First-principles data

elpasolite Cs2KInF6 in Fm-3m; DFT-LDA; mean electron mass: 0.67 electron masses
Ba3SrTe4 (barium strontium telluride) in #221, -1% [110] uniaxial strain; DFT (PBEsol); mean electron mass: 0.35 electron masses
TaNbO5 in P2/m, +0.75% biaxial strain in the (001) plane; DFT (PBE); mean electron mass: 1.37 electron masses
InGaAl2O6 (indium gallium aluminum oxide) in #146; DFT (PBEsol); mean electron mass: 0.28 electron masses
LuYAl2O6 in P4/mmm, on the lattice of LaYAl2O6; optB88-vdW; mean electron mass: 0.48 electron masses
In2SeS in P-6m2; rev-vdW-DF2; mean electron mass: 0.09 electron masses
Ge3SiO8 in #5, -1% isotropic strain within the (001) plane; GLLB-SC; mean electron mass: 0.56 electron masses
Ti2SiGeN4O2 in #1, +1% isotropic strain within the (001) plane; r2SCAN+rVV10 (remark: doubtful); mean electron mass: 2.82 electron masses
spinel Rh2MgO4, -2% [001] uniaxial strain; DFT (PBEsol) (remark: doubtful); mean electron mass: 0.56 electron masses
HfSiO4 in #69, -2.4% [010] uniaxial strain; r2SCAN meta-GGA; mean electron mass: 0.75 electron masses
AgCu3O2 (silver copper oxide) in #166; vdW-DF-cx; mean electron mass: 0.78 electron masses
La2Lu2N3F3 in Pm, +2% biaxial strain in the (001) plane; DFT (PBEsol); mean electron mass: 0.72 electron masses
SnGeSiO6 in #3; DFT (PBE); mean electron mass: 0.49 electron masses
H4MgCdO4, sheet, +2% biaxial strain in its plane; r2SCAN meta-GGA; mean electron mass: 0.53 electron masses
CdZnNb2O7 in C2; DFT (PBEsol) (remark: doubtful); mean electron mass: 1.96 electron masses
PbSnSSe, two-dimensional structure, +2.25% in-plane biaxial strain; DFT-LDA; mean electron mass: 0.14 electron masses